{"compound": "monoclinic lanthanum gold oxide (La6Au2O)", "space_group": "P21/c, No. 14", "method": "r²SCAN", "nearest-neighbour bond length d(La–O) [angstrom]": 2.58, "nearest-neighbour bond length d(La–Au) [angstrom]": 3.06}
{"compound": "Y2VO5", "space_group": "P212121", "method": "r²SCAN+U", "m*h,b [m_0]": 4.6, "hole effective mass along a [m_0]": 6.6}
{"compound": "orthorhombic Pt2Cu5Ga intermetallic", "space_group": "Pbam, No. 55", "method": "r²SCAN", "mean atomic volume [A^3/atom]": 12.8}
{"compound": "La4SbAs2P", "space_group": "P2/m", "method": "r²SCAN+rVV10", "interband part of Im ε(ω) at a photon energy of 0.5 eV": 9.2, "interband part of Im ε(ω) at a photon energy of 0.75 eV": 11, "interband part of Im ε(ω) at a photon energy of 1 eV": 10, "interband part of Im ε(ω) at a photon energy of 1.25 eV": 9.2, "interband part of Im ε(ω) at a photon energy of 1.5 eV": 9.3, "interband part of Im ε(ω) at a photon energy of 2 eV": 8.3}
{"compound": "orthorhombic strontium silver plutonium sulfide (SrAgPuS3)", "space_group": "Cmcm, No. 63", "method": "r²SCAN", "total magnetic moment per atom [Bohr magnetons per atom]": 0.83}
{"compound": "triclinic bismuth aluminum bromide (BiAlBr6)", "space_group": "P-1, No. 2", "method": "r²SCAN+rVV10", "hole effective mass mh* at 5° to the [011] axis [m_0]": 2.4, "hole effective mass mh* at 10° to the [01−1] axis [m_0]": 9.4, "hole effective mass at 5° from the a* axis [m_0]": 19}
{"compound": "rhombohedral Pb9As4S15", "space_group": "R3m, No. 160", "method": "r²SCAN+rVV10", "modulus of elasticity in shear [GPa]": 16.8, "Young's modulus of elasticity [GPa]": 43.5, "transverse contraction ratio": 0.29, "calculated density [g/cm³]": 6.17, "bulk modulus [GPa]": 34.9, "universal anisotropic index": 0.68, "experimental value": "density 6.17 g/cm³ (gratonite, calculated from X-ray cell)"}
{"compound": "orthorhombic Zr6Co2In intermetallic", "space_group": "Immm, No. 71", "method": "r²SCAN", "ρλ along the worst axis [×10⁻¹⁶ Ω m²]": 35.5}
{"compound": "KH2PO4", "space_group": "I-42d", "method": "r²SCAN", "calculated smallest direct band-gap energy Eg,dir [eV]": 6.48, "experimental value": "band gap 7.0 eV (298 K)"}
{"compound": "CoNiPt", "space_group": "Imm2", "method": "r²SCAN", "real dielectric function ε1(633 nm)": -13, "Im(ε) at 633 nm": 27}
{"compound": "tetragonal strontium iron aluminum oxide (SrFeAlO4)", "space_group": "I-4, No. 82", "method": "r²SCAN+U", "magnitude of CQ(O) [MHz]": 1.74, "highest ν_NQR(O) [MHz]": 0.514}
{"compound": "CoPt5P", "space_group": "P4/mmm", "method": "r²SCAN", "formation energy per atom [eV per atom]": -0.31}
{"compound": "rhombohedral strontium gallium arsenide (SrGa2As2)", "space_group": "R-3m, No. 166", "method": "r²SCAN+rVV10", "magnitude of CQ(Ga) [MHz]": 27.7, "highest ν_NQR(Ga) [MHz]": 13.9, "principal component of the electric field gradient at the arsenic site [×10²¹ V/m²]": -9.22, "As quadrupolar asymmetry parameter ηQ": 0.00, "magnitude of CQ(As) [MHz]": 69.3, "highest ν_NQR(As) [MHz]": 34.7}
{"compound": "tetragonal Sc3Rh2Cu intermetallic", "space_group": "P4/mmm, No. 123", "method": "r²SCAN", "interband part of Im ε(ω) at a photon energy of 0.5 eV": 73, "interband part of Im ε(ω) at a photon energy of 0.75 eV": 28, "interband part of Im ε(ω) at a photon energy of 1 eV": 28, "interband part of Im ε(ω) at a photon energy of 1.25 eV": 23, "interband part of Im ε(ω) at a photon energy of 1.5 eV": 18, "interband part of Im ε(ω) at a photon energy of 2 eV": 8.7}
{"compound": "tetragonal Mg3Sn5 intermetallic", "space_group": "P4/mmm, No. 123", "method": "r²SCAN", "calculated density [g/cm³]": 5.66}
{"compound": "monoclinic sodium neptunium fluoride (Na3NpF7)", "space_group": "Cm, No. 8", "method": "HSE06", "calculated smallest direct band-gap energy Eg,dir [eV]": 4.22}